Calculations on Al5Ga (P-6m2, hexagonal) with r2SCAN meta-GGA yield an E_form of 0.06 eV per atom.

Calculations on B6SbP5 (P31m, trigonal) with RPA@r2SCAN yield an E_form of -0.33 eV per atom.

Calculations on CdRb2O2 (Ibam, orthorhombic) with BEEF-vdW yield an E_form of -1.15 eV per atom.

With AM05, we obtain for CuNi3Si2 (P6/mmm, hexagonal) an E_form of -0.30 eV per atom.